Computed values

LiMgGaTeO6 (No. 146); a calculation of effective masses (r²SCAN on HSE06's structure, without spin-orbit coupling); mean hole mass: 3.81 mₑ; density-of-states mass of the electrons: 0.43 mₑ; electron mass in the lightest direction: 0.37 mₑ; electron mass in the heaviest direction: 0.49 mₑ; electrons' distance to the next band at their edge: 4.93 eV; density-of-states mass of the holes: 12.11 mₑ
Sn3SiO8 (Cmmm); a calculation of effective masses (r²SCAN on HSE06's structure, without spin-orbit coupling); mean hole mass: 1.74 mₑ; density-of-states mass of the electrons: 0.26 mₑ; electron mass in the lightest direction: 0.23 mₑ; electron mass in the heaviest direction: 0.29 mₑ; electrons' distance to the next band at their edge: 3.61 eV; density-of-states mass of the holes: 1.67 mₑ
Na3Ag3P2 (No. 166); r²SCAN+rVV10, averaged at 300 K; mean hole mass: 0.54 mₑ
BeGeN2 (No. 26); a calculation of effective masses (r²SCAN on HSE06's structure, without spin-orbit coupling); mean hole mass: 1.03 mₑ; density-of-states mass of the electrons: 0.31 mₑ; electron mass in the lightest direction: 0.26 mₑ; electron mass in the heaviest direction: 0.38 mₑ; electrons' distance to the next band at their edge: 1.38 eV; density-of-states mass of the holes: 1.27 mₑ
RaAg2GeSe4 (No. 23); r²SCAN+rVV10, averaged at 300 K; mean hole mass: 0.40 mₑ
ZrSe3 (No. 11); a calculation of effective masses (r²SCAN on HSE06+D3's structure, without spin-orbit coupling); mean hole mass: 0.51 mₑ; hole mass in the lightest direction: 0.20 mₑ; hole mass in the heaviest direction: 3.18 mₑ; density-of-states mass of the holes: 1.29 mₑ; holes' distance to the next band at their edge: 0.24 eV; holes' least distance to the next band, among the states near their edge: 0.17 eV
ludwigite-type Mg2InO2(BO3); r²SCAN, averaged at 300 K; mean hole mass: 3.57 mₑ
CuZrTaS5 (No. 36); r²SCAN+rVV10, averaged at 300 K; mean hole mass: 0.46 mₑ